First-principles data

When the (11-20) face of TiN (titanium nitride) (space group No. 187) (8.6 Å film) is calculated with PBEsol (remark: doubtful), the largest local spin magnetic moment μ_spin is 0.001 μ_B.
When GaAs (gallium arsenide) is calculated with HSE06@PBE, the calculated E_g is 0.8 eV. In experiments on it, the band gap is 1.42 eV (cubic, direct).
When the point defect In_{Ga}^0 in InGaO3 (space group No. 161) (40-atom cell) is calculated with r2SCAN, the calculated maximum bandgap in the neighbourhood of the Fermi energy is 2.435 eV and the calculated energy gap between occupied and unoccupied states is 2.435 eV. Experiment gives undoped InGaO3 (β-Ga2O3 type, C2/m) a band gap of 3.3 eV (approximate).
We ran LDA on the (100) face of ordered Ge0.5Si0.5O2 (space group No. 31) (8.3 Å film) and found that its conduction band minimum below the vacuum level is 5.8 eV.
When WSeTe (space group No. 186) is calculated with rev-vdW-DF2, the atomic volume is 23 A^3/atom.
We ran LAK on the point defect V_{O}^0 in rutile chromium dioxide (space group No. 136) (24-atom cell) and found that its D(E) averaged from about 0.4 eV below to about 0.4 eV above E_F is 0.282 states/eV per atom, its spin polarisation in the vicinity of the Fermi level is 100 %, its total spin magnetic moment of the cell is 18 μ_B and its largest local spin magnetic moment μ_spin is 2.509 μ_B.
When the point defect Ag_{Pb} in orthorhombic lead(II) oxide (1 in 16) is calculated with r2SCAN+rVV10, the calculated maximum bandgap in the neighbourhood of the Fermi energy is 1.633 eV and the calculated energy gap between occupied and unoccupied states is 0.502 eV. In experiments on undoped PbO (massicot, Pbcm), the band gap is 2.8 eV.
We ran PBE on TiNbRu2 (space group No. 123) and found that its D(E) averaged from about 0.2 eV below to about 0.2 eV above E_F is 0.751 states/eV per atom and its avg. Fermi velocity v_F is 3.539 10⁵ m/s.
We ran PW91 on Zr substituting for Hf (next to 5 S and 1 Se) in a sheet of Hf3S4Se2 (1 in 9) and found that its E_vac − E_VBM is 5.9 eV.
When Sb substituting for Sn (next to 4 Ge) in Sn3CGe2 (space group P3m1) (1 in 12) is calculated with r2SCAN (remark: doubtful: it includes the strain energy of another functional's geometry), the energy of substitution is 0.3 eV.
When Cs2LiSbI4Br2 (space group No. 6) is calculated with PBE, the average nearest-neighbor distance for bromine atoms is 2.559 Å and the average nearest-neighbor distance for iodine atoms is 2.935 Å.
We ran HSE06 on an isolated sheet of ordered Sn0.75Ge0.25C and found that its conduction band minimum below the vacuum level is 2.8 eV.